At the r²SCAN+rVV10 level, a surface Hf atom (bonded to 6 O, and to Cl of the adsorbate; 1.1 Å below the adsorbate-free surface's top heavy atom) beside intact adsorbed BCl3 on (001)-oriented monoclinic HfO2 after surface hydroxylation (7.6 × 10¹⁴ OH/cm² in bridging sites) (adsorbed at a surface density of 0.95 × 10¹⁴ per cm²) shows a min. Hf-O bond distance of 2.06 Å, a longest Hf–O bond of 2.20 Å and a Hf–Cl(ads) bond length of 2.73 Å.